Computed values

Q: What does r2SCAN+rVV10 give for Sn2SeS in P21/c?
A: The density is 5.58 g/cm³, the E_compound − E_competing phases is 3 meV per atom and the cohesive energy is 3.67 eV per atom.

Task: estimate the r2SCAN meta-GGA result for Ca₂MgPd₂ in No. 71.
Answer: density 4.65 g/cm³, E_compound − E_competing phases -13 meV per atom, cohesive energy 3.47 eV per atom and density of states at the Fermi level 0.41 per eV per atom

Q: What does r2SCAN meta-GGA give for Ni₇Be in No. 225?
A: The density is 8.56 g/cm³, the E_compound − E_competing phases is 44 meV per atom, the cohesive energy is 4.62 eV per atom and the density of states at the Fermi level is 0.97 per eV per atom.

Q: What does r2SCAN+rVV10 give for La₃Sb₂O in No. 62?
A: The density is 6.34 g/cm³, the E_compound − E_competing phases is 39 meV per atom, the cohesive energy is 5.58 eV per atom and the density of states at the Fermi level is 0.61 per eV per atom.

Q: What does r2SCAN meta-GGA give for Sc5SbSe5 in Cm?
A: The density is 4.91 g/cm³, the E_compound − E_competing phases is 27 meV per atom, the cohesive energy is 4.98 eV per atom and the density of states at the Fermi level is 0.42 per eV per atom.

Q: What does r2SCAN+rVV10 give for Cd2SnSiP4 in I-4?
A: The density is 4.46 g/cm³, the E_compound − E_competing phases is 3 meV per atom and the cohesive energy is 3.36 eV per atom.

Q: What does r2SCAN+U give for CuNbO3 in R3c?
A: The density is 6.08 g/cm³ and the E_compound − E_competing phases is 53 meV per atom.

Q: What does r2SCAN meta-GGA give for Li₂FeSiS₄ in No. 31?
A: The density is 2.42 g/cm³, the E_compound − E_competing phases is -3 meV per atom and the cohesive energy is 4.08 eV per atom.

Q: What does r2SCAN meta-GGA give for Pd4As in P-421c?
A: The density is 10.74 g/cm³, the E_compound − E_competing phases is 11 meV per atom, the cohesive energy is 4.15 eV per atom and the density of states at the Fermi level is 0.51 per eV per atom.

Task: estimate the r2SCAN+rVV10 result for CaZnTeSe in No. 160.
Answer: density 4.08 g/cm³, E_compound − E_competing phases 234 meV per atom and cohesive energy 3.48 eV per atom

Task: estimate the rev-vdW-DF2 result for EuGe2-type CaSi₂ in No. 164.
Answer: density 2.51 g/cm³, E_compound − E_competing phases 17 meV per atom and density of states at the Fermi level 0.17 per eV per atom
Experiment gives CaSi2 (C12, R-3m) a density of 2.5 g/cm³.

Q: What does OFR2 give for Pd₄GaSn in No. 31?
A: The density is 10.96 g/cm³ and the density of states at the Fermi level is 0.22 per eV per atom.

Task: estimate the r2SCAN+rVV10 result for ordered Bi₂Te₀.₅S₂.₅ in No. 12.
Answer: density 6.31 g/cm³, E_compound − E_competing phases 135 meV per atom and cohesive energy 3.07 eV per atom

Task: estimate the r2SCAN meta-GGA result for ThGeO₄ in No. 141.
Answer: density 7.09 g/cm³, E_compound − E_competing phases -9 meV per atom and cohesive energy 6.55 eV per atom
In the lab, it shows a density of 7.08 g/cm³ (zircon (β), directly measured density).

Task: estimate the r2SCAN+rVV10 result for CuIn₅Te₈ in No. 111.
Answer: density 5.76 g/cm³, E_compound − E_competing phases 7 meV per atom and cohesive energy 3.07 eV per atom

Q: What does optB88-vdW give for bismuthinite (Bi₂S₃) in No. 62?
A: The density is 6.67 g/cm³ and the E_compound − E_competing phases is -65 meV per atom.
Experiment gives it a density of 6.8 g/cm³ (bismuthinite).

Task: estimate the r2SCAN meta-GGA result for Tb₂MnC₄ in No. 72.
Answer: density 7.41 g/cm³, E_compound − E_competing phases 22 meV per atom and density of states at the Fermi level 0.30 per eV per atom

Task: estimate the r2SCAN meta-GGA result for ZnBeGe₂N₄ in No. 82.
Answer: density 5.59 g/cm³, E_compound − E_competing phases 38 meV per atom and cohesive energy 4.54 eV per atom

Q: What does r2SCAN meta-GGA give for Mo₂B₃ in No. 63?
A: The density is 7.97 g/cm³, the E_compound − E_competing phases is 89 meV per atom, the cohesive energy is 6.36 eV per atom and the density of states at the Fermi level is 0.39 per eV per atom.

Q: What does r2SCAN meta-GGA give for Nb₂Mn₃Al in No. 194?
A: The density is 7.06 g/cm³, the E_compound − E_competing phases is -13 meV per atom, the cohesive energy is 4.54 eV per atom and the density of states at the Fermi level is 0.56 per eV per atom.

Q: What does r2SCAN meta-GGA give for CdZnSeS in No. 160?
A: The density is 5.00 g/cm³, the E_compound − E_competing phases is 86 meV per atom and the cohesive energy is 2.79 eV per atom.

Q: What does r2SCAN meta-GGA give for Co₇Ir in No. 225?
A: The density is 10.92 g/cm³, the cohesive energy is 4.99 eV per atom and the density of states at the Fermi level is 0.67 per eV per atom.

Q: What does r2SCAN+U give for Ba3Fe2TeO9 in P63mc?
A: The density is 6.40 g/cm³ and the E_compound − E_competing phases is -41 meV per atom.

Task: estimate the r2SCAN meta-GGA result for MgAlO(BO₃) in No. 62.
Answer: density 3.36 g/cm³, E_compound − E_competing phases 25 meV per atom and cohesive energy 6.27 eV per atom
Measurements on MgAlO(BO3) (Pnma) find a density of 3.48 g/cm³ (sinhalite, single crystal).